Calculated properties

[r²SCAN molecular dynamics] β-Si₃N₄(0001) with surface densities of 6.0 nm⁻² for OH and 6.0 nm⁻² for NH, recoil ejection of H from the surface, hydrogen at a depth of 0.69 Å from the slab's highest atom, attached through 1 H–N bond, recoiling perpendicularly outward, 0 K, 1.50 nm² cell (remark: not checked against measurements; from the kinematics of one elastic head-on hit from behind, so not a sputtering threshold): E_min for He ions to deliver the threshold recoil = 8.19 eV, E_min for Ne ions to deliver the threshold recoil = 29.0 eV, E_min for Ar ions to deliver the threshold recoil = 54.8 eV, E_min for Kr ions to deliver the threshold recoil = 112 eV, E_min for Xe ions to deliver the threshold recoil = 174 eV, knock-on threshold (incident electron energy) = 2.41 keV
[r²SCAN molecular dynamics] reconstructed m-HfO₂(001) (initially bare) with 0.9 O→S substitutions per nm², recoil ejection of S from the surface, primary knock-on atom S in the topmost position, 3 S–Hf bonds to the slab, directed along the normal toward vacuum, 1.06 nm² cell, 0 K (remark: not checked against measurements; from the kinematics of one elastic head-on hit from behind, so not a sputtering threshold): E_min for He ions to deliver the threshold recoil = 21.0 eV, E_min for Ne ions to deliver the threshold recoil = 8.75 eV, E_min for Ar ions to deliver the threshold recoil = 8.40 eV, E_min for Kr ions to deliver the threshold recoil = 10.4 eV, E_min for Xe ions to deliver the threshold recoil = 13.2 eV, knock-on threshold (incident electron energy) = 110 keV
[r²SCAN molecular dynamics] initially bare Mo(110), then modified (added N: 10.7 per nm²), recoil ejection of N from the surface, kick along the outward normal to the N atom, which has 3 N-Mo bonds to the surface and lies 0.33 Å below the highest atom, 0.84 nm² cell at 0 K (remark: this method missed its lab check on differences between elements' cohesive energies; a weaker kick sends it skimming sideways, and might free it in the end; from the kinematics of one elastic head-on hit from behind, so not a sputtering threshold): E_min for He ions to deliver the threshold recoil = 14.0 eV, E_min for Ne ions to deliver the threshold recoil = 10.0 eV, E_min for Ar ions to deliver the threshold recoil = 12.6 eV, E_min for Kr ions to deliver the threshold recoil = 19.8 eV, E_min for Xe ions to deliver the threshold recoil = 27.8 eV, knock-on threshold (incident electron energy) = 58.5 keV
[r²SCAN molecular dynamics] bare (10-10) surface of wurtzite ZnO, recoil ejection of O from the surface, 50° off-normal (outward) kick at a random open azimuth on the outermost O atom, 3-fold O-Zn bonded to the surface, 1.34 nm² surface cell at 0 K (remark: not checked against measurements; may be off, as the trajectory didn't conserve energy well; a weaker kick sends it skimming sideways, and might free it in the end; from the kinematics of one elastic head-on hit from behind, so not a sputtering threshold): E_min for He ions to deliver the threshold recoil = 14.7 eV, E_min for Ne ions to deliver the threshold recoil = 9.54 eV, E_min for Ar ions to deliver the threshold recoil = 11.5 eV, E_min for Kr ions to deliver the threshold recoil = 17.5 eV, E_min for Xe ions to deliver the threshold recoil = 24.3 eV, knock-on threshold (incident electron energy) = 64.6 keV
[r²SCAN molecular dynamics] Si(100)-(2×1):Cl with one Cl per dimer Si atom, recoil ejection of Si from the surface, θ = 0° kick along the outward normal to Si, anchored by 4 Si-Si bonds, 3.15 Å below the highest atom, 1.18 nm² cell, 0 K (remark: this method missed its lab check on differences between elements' cohesive energies; it passes close to another atom; from the kinematics of one elastic head-on hit from behind, so not a sputtering threshold): E_min for He ions to deliver the threshold recoil = 30.0 eV, E_min for Ne ions to deliver the threshold recoil = 13.5 eV, E_min for Ar ions to deliver the threshold recoil = 13.5 eV, E_min for Kr ions to deliver the threshold recoil = 17.4 eV, E_min for Xe ions to deliver the threshold recoil = 22.5 eV, knock-on threshold (incident electron energy) = 147 keV